First-principles data

With PBEsol (partly with r2SCAN force constants) + T-matrix and Boltzmann transport, we obtain for P_i in β-Ga2O3 (charge +5, no free-carrier scattering, averaged over directions) (remark: the same calculation in r2SCAN missed its lab check on dopants that give free carriers; the defect's scattering is probably a little low; rough, as a distortion around the defect is nearly unstable) a defect concentration at which κ_latt(300 K) is 10% below its defect-free value of 5.2e+18 cm^-3 and a defect concentration at which κ_latt(300 K) is 50% below its defect-free value of 8.3e+19 cm^-3.